SnPbSi2Ge4 in I-4, +2% biaxial strain parallel to (001), zero out-of-plane strain / r²SCAN / strain-induced change in total energy: 8.444 meV atom⁻¹ / mean in-plane normal stress in the tension-positive convention: 2.649 GPa
K4P3Br3 in Cm / GGA-PBE / lattice parameter along the a axis: 11.61 Å / b-axis lattice constant: 8.170 Å / unit-cell edge length c: 9.440 Å / crystal density: 1.916 g/cm³ / mean nearest-neighbour (NN) spacing: 2.825 Å / angle between the a and c axes of the conventional cell: 108.8 deg
HfPtS4 in P2/m / PET-OMAD-S+D3(BJ) (machine-learned potential) / softest optical mode frequency at q = 0 (negative if unstable): -71.83 cm-1
Mo4SeTe7 in Pm, +3% biaxial strain in the (001) plane / rev-vdW-DF2 / computed direct gap E_g,dir: 0.727 eV